With LC-ωPBE-D3(BJ)/SMD//B3LYP-D4, we obtain for the aqueous oxidation of the Si-H bond of SiH-H on an edge of a ten-atom cage cut from silicon and capped with H, as on a (100) face (a cluster model of silicon) by ClO⁻ (stepwise oxidative pathway, 1 M etchant, 3 added explicit waters) (remark: this method missed its lab check; the change with temperature is unreliable; only the oxidant's O transfer was searched, and its Cl transfer may be much faster) a log10 of the Eyring rate per bond in s⁻¹ (80 °C, 1 mol/L of etchant) of -7.0. With r2SCAN-D4/SMD//B3LYP-D4, we obtain for the aqueous cleavage of the Si-N bond of Si(NHSiH3)3-NH2 (a cluster model of silicon nitride) by water (helped by H2PO4⁻) (3 further explicit waters, etchant at 1 mol/L, associative path) (remark: this method missed its lab check; the change with temperature is unreliable; another of the molecules may react from a side branch more easily; ωB97M-V's Si-N barriers are far below those from measured etch rates) a log10 of the Eyring rate per bond in s⁻¹ (80 °C, 1 mol/L of etchant) of 6.2. With LC-ωPBE-D3(BJ)/SMD//B3LYP-D4, we obtain for the aqueous oxidation of the Ge-Si bond of Ge(SiH3)2(OH)-SiH3 (a cluster model of SiGe) by ClO⁻ (3 further explicit waters, etchant at 1 mol/L, multistep oxidation) (remark: this method missed its lab check; the change with temperature is unreliable; only the oxidant's O transfer was searched, and its Cl transfer may be much faster; ωB97M-V's barriers for Ge and SiGe are far above those from measured etch rates) a log10 of the Eyring rate per bond in s⁻¹ (80 °C, 1 mol/L of etchant) of 2.5. Calculations on the aqueous cleavage of the Si-O bond of Si(OSiH3)2(O⁻)-OSiH3 (a cluster model of SiO2 in an alkali) by water (helped by H3PO4) (3 further explicit waters, etchant at 1 mol/L, associative path) with r2SCAN-D4/SMD//B3LYP-D4 (remark: this method missed its lab check; the change with temperature is unreliable) yield a log10 of the Eyring rate per bond in s⁻¹ (80 °C, 1 mol/L of etchant) of 4.6 and a log10 of the Eyring rate per bond in s⁻¹ (160 °C, 1 mol/L of etchant) of 5.9. Calculations on HBr-mediated Al–N bond scission in the AlN model cluster Al(OH)2(H2O)-NHAl(OH)2(H2O) in water (microsolvated by 3 additional H2O, c(preassociated etchant) = 1 mol/L, entering ligand first adds to the metal center) with r2SCAN-D4/SMD//B3LYP-D4 (remark: this method missed its lab check; the change with temperature is unreliable; the metal has fewer neighbors than in many solids, so may react far more easily than its film; the metal may hold too few waters; ωB97M-V's barriers on metals are below measured ones; forms with a further bridge, which can be much lower, were left out) yield a log10 of the Eyring rate per bond in s⁻¹ (80 °C, 1 mol/L of preassociated etchant) of 1.6. Calculations on the breaking of the Sn-O bond in a cluster model of SnO2, Sn(OH)3-OSn(OH)3, on reaction with F⁻ in the aqueous phase (with 6 extra explicit water molecules and 1 M etchant, route where the new group first attaches to the metal) with PBE0-D3(BJ)/SMD//B3LYP-D4 (remark: this method missed its lab check; the change with temperature is unreliable; rough, as its top isn't a saddle; the metal has fewer neighbors than in many solids, so may react far more easily than its film; the metal may hold too few waters; ωB97M-V's barriers on metals are below measured ones; forms with a further bridge, which can be much lower, were left out) yield a log10 of the Eyring rate per bond in s⁻¹ (80 °C, 1 mol/L of etchant) of 6.7. With PBE0-D3(BJ)/SMD//B3LYP-D4, we obtain for the cleavage of the Si–Si bond in the Si cluster model Si(SiH3)(OH)2-SiH3 by aqueous OH⁻ (1 M etchant, no further explicit water, associative path) (remark: this method missed its lab check; the change with temperature is unreliable; with so few waters the barrier may be far off) a log10 of the Eyring rate per bond in s⁻¹ (80 °C, 1 mol/L of etchant) of 4.0. With LC-ωPBE-D3(BJ)/SMD//B3LYP-D4, we obtain for Ti-O bond breaking by OH⁻(aq) in TiO2 modeled as a Ti(OH)3-OTi(OH)3 cluster (hydrolytic pathway, 1 M etchant, 2 added explicit waters) (remark: this method missed its lab check; the change with temperature is unreliable; the metal has fewer neighbors than in many solids, so may react far more easily than its film; the metal may hold too few waters; ωB97M-V's barriers on metals are below measured ones; forms with a further bridge, which can be much lower, were left out) a log10 of the Eyring rate per bond in s⁻¹ (80 °C, 1 mol/L of etchant) of 7.5. Calculations on HF-mediated Al–O bond scission in the Al2O3 model cluster AlCl2(H2O)-OAl(OH)2(H2O) in water (with 3 extra explicit water molecules and 1 M etchant, route where the new group first attaches to the metal) with ωB97M-V/C-PCM//B3LYP-D4 (remark: this method missed its lab check; the change with temperature is unreliable; the metal has fewer neighbors than in many solids, so may react far more easily than its film; the metal may hold too few waters; ωB97M-V's barriers on metals are below measured ones; forms with a further bridge, which can be much lower, were left out) yield a log10 of the Eyring rate per bond in s⁻¹ (80 °C, 1 mol/L of etchant) of 4.7. Calculations on the aqueous cleavage of the Si-H bond of Si(OH)3-H by F⁻ with NH4⁺ (explicit solvation by 3 extra waters, 1 molar etchant in preassociated form, associative channel) with ωB97M-V/C-PCM//B3LYP-D4 (remark: this method missed its lab check; the change with temperature is unreliable) yield a log10 of the Eyring rate per bond in s⁻¹ (80 °C, 1 mol/L of preassociated etchant) of 0.6. With ωB97M-V/C-PCM//B3LYP-D4, we obtain for HF2⁻-induced Si–O scission of Si(OH)3-OSi(NH2)3 (SiON cluster model) in water (3 additional explicit water molecules, 1 M etchant, associative mechanism) (remark: this method missed its lab check; the change with temperature is unreliable) a log10 of the Eyring rate per bond in s⁻¹ (80 °C, 1 mol/L of etchant) of 4.9. With PBE0-D3(BJ)/SMD//B3LYP-D4, we obtain for the aqueous-phase reaction of H2O2 with the indium silicate model cluster In(OH)2(H2O)–OSi(OH)3 that breaks the In–O bond but preserves the O–O bond (with 3 extra explicit water molecules and 1 M etchant, route where the new group first attaches to the metal) (remark: this method missed its lab check; the change with temperature is unreliable; a structure keeps a stray imaginary mode; the metal has fewer neighbors than in many solids, so may react far more easily than its film; the metal may hold too few waters; ωB97M-V's barriers on metals are below measured ones; forms with a further bridge, which can be much lower, were left out) a log10 of the Eyring rate per bond in s⁻¹ (80 °C, 1 mol/L of etchant) of 7.1. Calculations on the cleavage of the Si–N bond of Si(NH2)2-NH in cyclic Si(NH2)2NH(SiH2NH)3, a cluster model for silicon nitride, by aqueous HF2⁻ (3 additional explicit water molecules, 1 M etchant, associative mechanism) with ωB97M-V/C-PCM//B3LYP-D4 (remark: this method missed its lab check; the change with temperature is unreliable; probably overstates the barrier, as another protonated group would leave first; ωB97M-V's Si-N barriers are far below those from measured etch rates) yield a log10 of the Eyring rate per bond in s⁻¹ (80 °C, 1 mol/L of etchant) of 2.5. Calculations on Si–N bond cleavage in Si(NHSiH3)2(NH2)-NH2 (a silicon nitride cluster model) by HF2⁻ with NH4⁺ in aqueous solution (explicit solvation by 3 extra waters, 1 molar etchant in preassociated form, associative channel) with ωB97M-V/C-PCM//B3LYP-D4 (remark: this method missed its lab check; the change with temperature is unreliable; ωB97M-V's Si-N barriers are far below those from measured etch rates) yield a log10 of the Eyring rate per bond in s⁻¹ (80 °C, 1 mol/L of preassociated etchant) of 5.1. With r2SCAN-D4/SMD//B3LYP-D4, we obtain for H3PO4-facilitated water attack on cluster-modeled SiGe (Si(GeH3)3-GeH3) with Si-Ge bond rupture in an aqueous medium (microsolvated by 3 additional H2O, c(etchant) = 1 mol/L, direct path without an adduct) (remark: this method missed its lab check; the change with temperature is unreliable; rough, as its top isn't a saddle; ωB97M-V's barriers for Ge and SiGe are far above those from measured etch rates) a log10 of the Eyring rate per bond in s⁻¹ (80 °C, 1 mol/L of etchant) of -10.1 and a log10 of the Eyring rate per bond in s⁻¹ (160 °C, 1 mol/L of etchant) of -7.7. Calculations on the Si–O bond-breaking step in the wet etching of SiO2 (modeled by the Si(OSiH3)(OH)F-OSiH3 cluster) by aqueous HO2⁻ with retention of the etchant's O–O bond (3 additional explicit water molecules, 1 M etchant, associative mechanism) with PBE0-D3(BJ)/SMD//B3LYP-D4 (remark: this method missed its lab check; the change with temperature is unreliable) yield a log10 of the Eyring rate per bond in s⁻¹ (80 °C, 1 mol/L of etchant) of 2.7. With LC-ωPBE-D3(BJ)/SMD//B3LYP-D4, we obtain for H3O⁺-assisted HF scission of the B–N bond in B(NH2)(OH)–NHB(NH2)2 in water (boron nitride cluster model) (explicit solvation by 3 extra waters, 1 molar etchant in preassociated form, associative channel) (remark: this method missed its lab check; probably overstates the barrier, as another protonated group would leave first; rough, as its top isn't a saddle) a log10 of the Eyring rate per bond in s⁻¹ (25 °C, 1 mol/L of preassociated etchant) of 0.3. Calculations on the cleavage of the Si–Si bond in the Si cluster model Si(SiH3)(OH)2-SiH3 by aqueous F⁻ (1 M etchant, no further explicit water, associative path) with r2SCAN-D4/SMD//B3LYP-D4 (remark: this method missed its lab check; the change with temperature is unreliable; with so few waters the barrier may be far off) yield a log10 of the Eyring rate per bond in s⁻¹ (80 °C, 1 mol/L of etchant) of 9.5. Calculations on the aqueous cleavage of the Si-Si bond of SiH2F-SiH3 (a cluster model of silicon) by HF with H3O⁺ (3 further explicit waters, etchant at 1 mol/L, its parts already together, associative path) with ωB97M-V/C-PCM//B3LYP-D4 (remark: this method missed its lab check; the change with temperature is unreliable) yield a log10 of the Eyring rate per bond in s⁻¹ (80 °C, 1 mol/L of preassociated etchant) of -10.2. With r2SCAN-D4/SMD//B3LYP-D4, we obtain for the aqueous cleavage of the Ga-O bond of Ga(OH)2(H2O)-OSn(OH)3 (a cluster model of an oxide of In, Ga, Zn or Sn, such as IGZO or ITO) by HF with H3O⁺ (microsolvated by 3 additional H2O, c(preassociated etchant) = 1 mol/L, entering ligand first adds to the metal center) (remark: this method missed its lab check; the change with temperature is unreliable; the metal has fewer neighbors than in many solids, so may react far more easily than its film; the metal may hold too few waters; ωB97M-V's barriers on metals are below measured ones; forms with a further bridge, which can be much lower, were left out) a log10 of the Eyring rate per bond in s⁻¹ (80 °C, 1 mol/L of preassociated etchant) of 5.5. Calculations on Ti–N bond scission by H3PO4(aq) in the Ti(OH)3-NHTi(OH)3 cluster model of an oxidized Ti nitride surface (with 3 extra explicit water molecules and 1 M etchant, route where the new group first attaches to the metal) with PBE0-D3(BJ)/SMD//B3LYP-D4 (remark: this method missed its lab check; the change with temperature is unreliable; rough, as its top isn't a saddle; the metal has fewer neighbors than in many solids, so may react far more easily than its film; the metal may hold too few waters; ωB97M-V's barriers on metals are below measured ones; forms with a further bridge, which can be much lower, were left out) yield a log10 of the Eyring rate per bond in s⁻¹ (80 °C, 1 mol/L of etchant) of 6.3 and a log10 of the Eyring rate per bond in s⁻¹ (160 °C, 1 mol/L of etchant) of 7.6. Calculations on the aqueous cleavage of the Si-Si bond of Si(SiH3)2F-SiH3 (a cluster model of silicon) by F⁻ with NH4⁺ (3 further explicit waters, etchant at 1 mol/L, its parts already together, associative path) with PBE0-D3(BJ)/SMD//B3LYP-D4 (remark: this method missed its lab check; the change with temperature is unreliable; B3LYP-D4 and ωB97M-V disagree, so the saddle may be misplaced) yield a log10 of the Eyring rate per bond in s⁻¹ (80 °C, 1 mol/L of preassociated etchant) of -1.6. Calculations on water attack on cluster-modeled SiO2 (Si(OH)3-OSi(OH)2F) with Si-O bond rupture in aqueous solution (associative pathway in pure water, 3 extra explicit H2O) with ωB97M-V/C-PCM//B3LYP-D4 (remark: this method missed its lab check; the change with temperature is unreliable) yield a log10 of the Eyring rate per bond in s⁻¹ (80 °C, in pure water) of -1.5 and a log10 of the Eyring rate per bond in s⁻¹ (160 °C, in pure water) of -0.8. With ωB97M-V/C-PCM//B3LYP-D4, we obtain for the aqueous cleavage of the Si-Si bond of Si(SiH3)(OH)2-SiH3 (a cluster model of silicon) by water (6 further explicit waters, in pure water, associative path) (remark: this method missed its lab check; the change with temperature is unreliable) a log10 of the Eyring rate per bond in s⁻¹ (80 °C, in pure water) of -1.6 and a log10 of the Eyring rate per bond in s⁻¹ (160 °C, in pure water) of -0.8. With PBE0-D3(BJ)/SMD//B3LYP-D4, we obtain for HO2⁻-mediated oxidation of the Si-Si bond of SiF3-Si(SiH3)(GeH3)2 (cluster model for SiGe) in water (stepwise oxidative pathway, 1 M etchant, 3 added explicit waters) (remark: this method missed its lab check; the change with temperature is unreliable) a log10 of the Eyring rate per bond in s⁻¹ (80 °C, 1 mol/L of etchant) of 6.9. Calculations on HCl-mediated In–O bond scission in the In2O3 model cluster In(OH)F(H2O)-OIn(OH)2(H2O) in water (microsolvated by 3 additional H2O, c(preassociated etchant) = 1 mol/L, entering ligand first adds to the metal center) with LC-ωPBE-D3(BJ)/SMD//B3LYP-D4 (remark: this method missed its lab check; the change with temperature is unreliable; the metal has fewer neighbors than in many solids, so may react far more easily than its film; the metal may hold too few waters; ωB97M-V's barriers on metals are below measured ones; forms with a further bridge, which can be much lower, were left out) yield a log10 of the Eyring rate per bond in s⁻¹ (80 °C, 1 mol/L of preassociated etchant) of 7.3. Calculations on the oxidation of SiH3-H at the Si-H bond by aqueous H2O2 in the presence of HF (3 more explicit waters, c(etchant) = 1 mol/L, etchant preassembled, oxidation in one step) with DLPNO-CCSD(T)/CBS//B3LYP-D4 plus ωB97M-V/SMD solvation (remark: this method missed its lab check; the change with temperature is unreliable) yield a log10 of the Eyring rate per bond in s⁻¹ (80 °C, 1 mol/L of preassociated etchant) of -9.3. Calculations on the aqueous cleavage of the Ga-N bond of Ga(OH)2(H2O)-NHGa(OH)2(H2O) (a cluster model of GaN) by HF2⁻ (3 further explicit waters, etchant at 1 mol/L, a path on which the metal first binds the new group) with ωB97M-V/SMD//B3LYP-D4 (remark: this method missed its lab check; the change with temperature is unreliable; the metal has fewer neighbors than in many solids, so may react far more easily than its film; the metal may hold too few waters; ωB97M-V's barriers on metals are below measured ones; forms with a further bridge, which can be much lower, were left out) yield a log10 of the Eyring rate per bond in s⁻¹ (80 °C, 1 mol/L of etchant) of 4.3. With ωB97M-V/C-PCM//B3LYP-D4, we obtain for the aqueous oxidation of the Ge-H bond of GeH2(GeH3)-H (a cluster model of germanium) by H2O2 with HF (3 further explicit waters, etchant at 1 mol/L, its parts already together, one-step oxidation) (remark: this method missed its lab check; the change with temperature is unreliable; B3LYP-D4 and ωB97M-V disagree, so the saddle may be misplaced; probably too high, as this functional overestimates saddles with a long O-O bond; ωB97M-V's barriers for Ge and SiGe are far above those from measured etch rates) a log10 of the Eyring rate per bond in s⁻¹ (80 °C, 1 mol/L of preassociated etchant) of -13.2. With PBE0-D3(BJ)/SMD//B3LYP-D4, we obtain for H3PO4-induced Zr–O bond scission in Zr(OH)3-OSi(OH)3 (a cluster representing zirconium silicate) in water (with 3 extra explicit water molecules and 1 M etchant, route where the new group first attaches to the metal) (remark: this method missed its lab check; the change with temperature is unreliable; the metal has fewer neighbors than in many solids, so may react far more easily than its film; the metal may hold too few waters; ωB97M-V's barriers on metals are below measured ones; forms with a further bridge, which can be much lower, were left out) a log10 of the Eyring rate per bond in s⁻¹ (80 °C, 1 mol/L of etchant) of 4.7 and a log10 of the Eyring rate per bond in s⁻¹ (160 °C, 1 mol/L of etchant) of 6.2. With LC-ωPBE-D3(BJ)/SMD//B3LYP-D4, we obtain for HCl-mediated Ga–O bond scission in the Ga2O3 model cluster Ga(OH)F(H2O)-OGa(OH)2(H2O) in water (microsolvated by 3 additional H2O, c(preassociated etchant) = 1 mol/L, entering ligand first adds to the metal center) (remark: this method missed its lab check; the metal has fewer neighbors than in many solids, so may react far more easily than its film; the metal may hold too few waters; ωB97M-V's barriers on metals are below measured ones; forms with a further bridge, which can be much lower, were left out) a log10 of the Eyring rate per bond in s⁻¹ (25 °C, 1 mol/L of preassociated etchant) of 4.5. Calculations on the cleavage of the Hf–O bond by H2O2 (O–O bond retained) in water for the Hf(OH)F2-OHf(OH)3 cluster model of HfO2 (with 3 extra explicit water molecules and 1 M etchant, route where the new group first attaches to the metal) with LC-ωPBE-D3(BJ)/SMD//B3LYP-D4 (remark: this method missed its lab check; the change with temperature is unreliable; the metal has fewer neighbors than in many solids, so may react far more easily than its film; the metal may hold too few waters; ωB97M-V's barriers on metals are below measured ones; forms with a further bridge, which can be much lower, were left out) yield a log10 of the Eyring rate per bond in s⁻¹ (80 °C, 1 mol/L of etchant) of 2.8.